DFT results

* perovskite-structured BaTiO₃, (111) film at 0% biaxial strain, space group Cm, pseudocubic axes a ≤ b ≤ c, single domain at 0 K and fixed strain: PBEsol (remark: the same calculation in r2SCAN+rVV10 missed its lab check; functionals give different space groups; the cell is polar, so this may be a frozen ferroelectric's response) average static permittivity ⟨εs⟩ 57.8, through-thickness static relative permittivity 66.7, zero-frequency relative permittivity along a 67.5, static relative permittivity along the b axis 52.7, static dielectric tensor component εcc 53.1
* tetragonal P42/nmc ZrO₂ with Gd substituting 6.25% of the cation sites and charge-compensating vacancies on 1.56% of the O sites, polar-phase (001) in-plane lattice, ε∥ = 0%, this phase in its lowest-energy epitaxial orientation, single quasirandom Zr₃₀Gd₂O₆₃ supercell: r2SCAN (remark: the same calculation in r2SCAN+rVV10 missed its lab check) mean static k value at fixed strain 54.9, static relative permittivity perpendicular to the film plane, strain held fixed, 4-fold axis lying in the plane 74.1, lowest principal low-frequency permittivity at constant strain, electronic plus ionic 20.3, intermediate principal value of the clamped static dielectric tensor 62.1, ε_max^S (static, largest principal value) 82.4
* tetragonal (P42/nmc) HfO₂ with uncompensated O vacancies on 3.12% of the O sites, in-plane lattice fixed to that of the (001)-oriented polar phase under 0% biaxial strain, own lowest-energy orientation, Hf₃₂O₆₂ supercell: LDA (remark: the same calculation in r2SCAN+rVV10 missed its lab check; functionals disagree widely) mean static k value at fixed strain 67.4, static relative permittivity perpendicular to the film plane, strain held fixed, 4-fold axis lying in the plane 93.1, lowest principal low-frequency permittivity at constant strain, electronic plus ionic 18.4, intermediate principal value of the clamped static dielectric tensor 80.3, ε_max^S (static, largest principal value) 103.5
* aluminum-doped Hf₀.₅Zr₀.₅O₂ in the polar Pca2_1 phase, Al on 18.8% of cation sites with compensating V_O on 4.69% of O sites, stress-free, Hf₁₃Zr₁₃Al₆O₆₁ SQS supercell, one configuration: PBEsol mean static k value at fixed strain 22.4, static k value along the long a-axis at fixed strain 21.1, ε22^S (static) 23.0, low-frequency dielectric constant along [001], the polar axis, at constant strain 23.1
* tetragonal P42/nmc Hf₀.₅Zr₀.₅O₂ with Eu substituting 6.25% of the cation sites and charge-compensating vacancies on 1.56% of the O sites, stress-free, Hf₁₅Zr₁₅Eu₂O₆₃ SQS supercell, one configuration: HSE06 (remark: the same calculation in r2SCAN+rVV10 missed its lab check; the tetragonal cell is distorted, and is tetragonal only on average) mean static k value at fixed strain 37.0, lowest principal low-frequency permittivity at constant strain, electronic plus ionic 21.4, intermediate principal value of the clamped static dielectric tensor 41.6, ε_max^S (static, largest principal value) 48.1
* t-HfO₂ (space group P42/nmc) with 3.12% Sn on cation sites and 3.12% uncompensated V_O per O site, stress-free, Hf₃₁SnO₆₂ SQS supercell, one configuration: HSE06 (remark: the same calculation in r2SCAN+rVV10 missed its lab check; the tetragonal cell is distorted, and is tetragonal only on average; the cell is held, and may deform if free; linear only in small fields; functionals disagree widely) mean static k value at fixed strain 27.7, lowest principal low-frequency permittivity at constant strain, electronic plus ionic 18.7, intermediate principal value of the clamped static dielectric tensor 30.9, ε_max^S (static, largest principal value) 33.4
* ferroelectric orthorhombic phase of HfO₂ with 75% Zr on cation sites, the dopants filling neighbouring cation layers perpendicular to [100] one after another, no external stress, supercell composition Zr₂₄Hf₈O₆₄: LDA mean static k value at fixed strain 23.6, static k value along the long a-axis at fixed strain 20.7, ε22^S (static) 25.9, low-frequency dielectric constant along [001], the polar axis, at constant strain 24.2
* monoclinic P21/c phase of ZrO₂ with 6.25% substitutional Mo on the cation sublattice, compensated by vacancies on 3.12% of the same sublattice, stress-free, Zr₂₉Mo₂O₆₄ SQS supercell, one configuration: r²SCAN+rVV10 mean static k value at fixed strain 20.8, lowest principal low-frequency permittivity at constant strain, electronic plus ionic 17.7, intermediate principal value of the clamped static dielectric tensor 22.0, ε_max^S (static, largest principal value) 22.8
* rutile-structured TiO₂ with 2 aluminum substituted for titanium and 1 missing oxygen atom per 8 formula units, lowest arrangement found, (101) film strained 50% of the way to the lattice of RuO2, space group P1, the ideal rutile cell's axes, single domain at 0 K and fixed strain: r²SCAN+rVV10 with PBEsol's Born charges and ε∞ (remark: this method missed its lab check; undoped rutile TiO2 comes out much too soft) average static permittivity ⟨εs⟩ 42.3, through-thickness static relative permittivity 59.1, zero-frequency relative permittivity along a 30.3, static relative permittivity along the b axis 29.5, static dielectric tensor component εcc 67.1
* tetragonal P42/nmc HfO₂ with Ba substituting 3.12% of the cation sites and charge-compensating vacancies on 1.56% of the O sites, polar-phase (111) in-plane lattice, ε∥ = +1%, this phase in its lowest-energy epitaxial orientation, single quasirandom Hf₃₁BaO₆₃ supercell: PBEsol (remark: the same calculation in r2SCAN+rVV10 missed its lab check; the tetragonal cell is distorted, and is tetragonal only on average) mean static k value at fixed strain 34.0, clamped static out-of-plane κ for a fourfold axis about 55° to the film normal 28.6, lowest principal low-frequency permittivity at constant strain, electronic plus ionic 28.0, intermediate principal value of the clamped static dielectric tensor 30.2, ε_max^S (static, largest principal value) 44.0
* gadolinium-doped HfO₂ in the polar Pca2_1 phase, Gd on 12.5% of cation sites with compensating V_O on 3.12% of O sites, (001) film, εxx = εyy = -2%, single SQS cell (Hf₂₈Gd₄O₆₂): r2SCAN (remark: not checked against measurements) mean static k value at fixed strain 21.3, static dielectric constant perpendicular to the film plane at constant strain 23.9, one third of the trace of the optical dielectric tensor 4.61, static k value along the long a-axis at fixed strain 18.9, ε22^S (static) 21.2, low-frequency dielectric constant along [001], the polar axis, at constant strain 23.9
* vacancy-compensated Co-doped HfO₂ (monoclinic, P21/c) with 9.38% Co on cation sites and 4.69% vacancies on O sites, stress-free, Hf₂₉Co₃O₆₁ SQS supercell, one configuration: r²SCAN+rVV10 mean static k value at fixed strain 16.4, lowest principal low-frequency permittivity at constant strain, electronic plus ionic 14.4, intermediate principal value of the clamped static dielectric tensor 17.0, ε_max^S (static, largest principal value) 17.7
* perovskite BaTiO₃ containing 1 Ba vacancy and 2 interstitial H per 8 formula units, most favorable arrangement found, cell and ions relaxed, space group P1, pseudo-cubic axes with a ≤ b ≤ c, monodomain fixed-strain response at 0 K: r²SCAN+rVV10 with PBEsol's Born charges and ε∞ (remark: this method missed its lab check; the cell is polar, so this may be a frozen ferroelectric's response) average static permittivity ⟨εs⟩ 54.5, zero-frequency relative permittivity along a 106, static relative permittivity along the b axis 29.6, static dielectric tensor component εcc 27.4
* monoclinic (P21/c) ZrO2 with Si on 6.25% of the cation sites, clamped to the polar phase's (001) plane at 0% biaxial strain, in its own lowest orientation, one quasi-random Zr30Si2O64 cell: LDA (remark: not checked against measurements) mean static k value at fixed strain 18.8, clamped static out-of-plane κ for the long axis along the film normal and the 2-fold axis in the film plane 16.8, one third of the trace of the optical dielectric tensor 5.15, lowest principal low-frequency permittivity at constant strain, electronic plus ionic 16.5, intermediate principal value of the clamped static dielectric tensor 18.1, ε_max^S (static, largest principal value) 21.7
* gallium-doped Hf₀.₅Zr₀.₅O₂ in the polar Pca2_1 phase, Ga on 6.25% of cation sites with compensating V_O on 1.56% of O sites, (001) film, εxx = εyy = +1%, single SQS cell (Hf₁₅Zr₁₅Ga₂O₆₃): PBEsol (remark: not checked against measurements) mean static k value at fixed strain 26.7, static dielectric constant perpendicular to the film plane at constant strain 29.3, one third of the trace of the optical dielectric tensor 5.26, static k value along the long a-axis at fixed strain 21.9, ε22^S (static) 28.9, low-frequency dielectric constant along [001], the polar axis, at constant strain 29.3
* tetragonal (P42/nmc) Hf0.5Zr0.5O2 with Mg on 3.12% of the cation sites and compensating vacancies on 1.56% of the O sites, clamped to the polar phase's (001) plane at -1% biaxial strain, in its own lowest orientation, one quasi-random Zr16Hf15MgO63 cell: PBEsol (remark: the same calculation in r2SCAN+rVV10 missed its lab check) mean static k value at fixed strain 54.1, static relative permittivity perpendicular to the film plane, strain held fixed, 4-fold axis lying in the plane 73.8, lowest principal low-frequency permittivity at constant strain, electronic plus ionic 19.7, intermediate principal value of the clamped static dielectric tensor 68.6, ε_max^S (static, largest principal value) 73.8
* rock-salt MgO with 4 Be for Mg in 16 formula units, one quasi-random cell, (111) film clamped to the lattice of NbN, space group P1, pseudocubic axes a ≤ b ≤ c, single domain at 0 K and fixed strain: r²SCAN+rVV10 with PBEsol's Born charges and ε∞ (remark: this method missed its lab check; the rock-salt cell is probably only metastable; the rock-salt cell is far from its ideal form; for one orientation of the dopants; r2SCAN+rVV10 misses the rise in permittivity seen in real (Be,Mg)O films) average static permittivity ⟨εs⟩ 10.8, through-thickness static relative permittivity 11.3, zero-frequency relative permittivity along a 6.22, static relative permittivity along the b axis 8.20, static dielectric tensor component εcc 18.0
* tetragonal P42/nmc Hf₀.₅Zr₀.₅O₂ with La substituting 6.25% of the cation sites and charge-compensating vacancies on 1.56% of the O sites, stress-free, Hf₁₅Zr₁₅La₂O₆₃ SQS supercell, one configuration: PBEsol (remark: the same calculation in r2SCAN+rVV10 missed its lab check; the tetragonal cell is distorted, and is tetragonal only on average) mean static k value at fixed strain 52.3, lowest principal low-frequency permittivity at constant strain, electronic plus ionic 23.1, intermediate principal value of the clamped static dielectric tensor 45.7, ε_max^S (static, largest principal value) 88.3
* Pca2₁ Hf₀.₅Zr₀.₅O₂, (111) film, εxx = εyy = +3%, single SQS cell (Hf₁₆Zr₁₆O₆₄): PBEsol (remark: not checked against measurements) mean static k value at fixed strain 29.4, static dielectric constant perpendicular to the film plane at constant strain 27.2, one third of the trace of the optical dielectric tensor 5.31, static k value along the long a-axis at fixed strain 23.0, ε22^S (static) 32.4, low-frequency dielectric constant along [001], the polar axis, at constant strain 32.7
* lutetium-doped ZrO₂ in the polar Pca2_1 phase, Lu on 6.25% of cation sites with compensating V_O on 1.56% of O sites, stress-free, Zr₃₀Lu₂O₆₃ SQS supercell, one configuration: r2SCAN mean static k value at fixed strain 25.6, static k value along the long a-axis at fixed strain 21.5, ε22^S (static) 27.1, low-frequency dielectric constant along [001], the polar axis, at constant strain 28.2
* rutile-type TiO₂, monodomain C2/m phase under (111) epitaxial strain of -0.5%, referred to ideal rutile axes a ≤ b, fixed-strain response at 0 K: r²SCAN+rVV10 with PBEsol's Born charges and ε∞ (remark: this method missed its lab check; functionals disagree over twofold along one direction; undoped rutile TiO2 comes out much too soft) average static permittivity ⟨εs⟩ 270, through-thickness static relative permittivity 356, zero-frequency relative permittivity along a 230, static relative permittivity along the b axis 230, static dielectric tensor component εcc 352
* vacancy-compensated Be-doped Hf₀.₅Zr₀.₅O₂ (monoclinic, P21/c) with 6.25% Be on cation sites and 3.12% vacancies on O sites, stress-free, Hf₁₅Zr₁₅Be₂O₆₂ SQS supercell, one configuration: HSE06 mean static k value at fixed strain 16.8, lowest principal low-frequency permittivity at constant strain, electronic plus ionic 14.7, intermediate principal value of the clamped static dielectric tensor 17.2, ε_max^S (static, largest principal value) 18.5
* monoclinic (P21/c) Hf0.5Zr0.5O2 with Y on 12.5% of the cation sites and Ta on 12.5% of the cation sites, stress-free, one quasi-random Hf12Zr12Y4Ta4O64 cell: r²SCAN+rVV10 mean static k value at fixed strain 19.4, lowest principal low-frequency permittivity at constant strain, electronic plus ionic 15.6, intermediate principal value of the clamped static dielectric tensor 20.3, ε_max^S (static, largest principal value) 22.1
* polar orthorhombic (Pca21) Hf0.5Zr0.5O2 with La on 6.25% of the cation sites, Ge on 3.12% of the cation sites and compensating vacancies on 1.56% of the O sites, stress-free, one quasi-random Zr15Hf14La2GeO63 cell: r2SCAN mean static k value at fixed strain 24.9, static k value along the long a-axis at fixed strain 20.8, ε22^S (static) 27.1, low-frequency dielectric constant along [001], the polar axis, at constant strain 26.7